At the PBEsol level, trigonal silver aluminum gallium sulfide Ag3AlGa2S6 (space group P31c) shows a bulk modulus K of 85 GPa.